Calculated properties

[HSE06] Sc3CuPt (P2/m, #10), 1/1 superlattice: ΔE_f = -0.66 eV per atom
[r2SCAN] Sn2Ge2SPoTe2 (Cmm2, #35), 2/2 superlattice: ρ = 6.136 g/cm3, average nearest-neighbor distance ⟨d_NN⟩ = 2.780 Å, lattice parameter a = 8.517 Å, cell length b = 12.24 Å, c = 9.127 Å, nearest-neighbor distance averaged over Ge atoms = 2.624 Å
[r2SCAN+D3(BJ)] InSb2Te4, sheet, two layers, parallel, Te over Sb: lattice parameter a = 4.288 Å, average nearest-neighbor distance ⟨d_NN⟩ = 3.028 Å, z_max − z_min of the atomic positions = 25.02 Å, interlayer separation d (center to center) = 14.03 Å
[HSE06] AlInSe2 (Pmmn), 2 + 2 superlattice: ΔE_f = -0.64 eV per atom
[r2SCAN] Ti6TaNb (P21/m), 2 + 2 superlattice: ΔE_f = 0.06 eV per atom
[PBEsol] Co2AlSi2 (P-3m1, #164): volume per atom = 12.0 Å3/atom
[HSE06] LiTaO2 (P63/mmc): calculated band gap = 2.73 eV
[MACE-MPA-0 (machine-learned potential)] In2AsP (P4/mmm), 3 + 3 superlattice: ΔE_f = -0.02 eV per atom